First-principles data

Q: What does r2SCAN ΔSCF on r2SCAN+rVV10 geometries give for a surface W atom (bonded to 10 W, and to O of the adsorbate; 0.3 Å above the adsorbate-free surface's top heavy atom) beside reacted Si(OEt)4 (split into C6H15O3Si (on W) and C2H5O (on W)) on clean (110) surface of tungsten (adsorption density 0.88 nm⁻²) (remark: its lab check passed, but had no case like this; other products may be lower)?
A: The BE(W 4f7/2) relative to the Fermi edge with single-line experimental calibration is 31.86 eV, the XPS chemical shift of W 4f7/2 from the substrate component is 0.47 eV, the initial-state W 4f7/2 chemical shift referenced to the substrate signal is 0.55 eV and the relaxation contribution to the W 4f7/2 chemical shift with respect to the substrate peak is -0.08 eV.